| formula | space group | case | method | remark | phonon-scattering resonance frequency f_res [THz] |
|---|---|---|---|---|---|
| 3C-SiC | F-43m, no. 216 | vacant C lattice site, q = +2 | r²SCAN + T-matrix | not checked against measurements; the defect's scattering is probably a little low; a weak resonance can come from the cell's size; a lower structure may have been missed; this charge state may not be the stable one | 5.8 |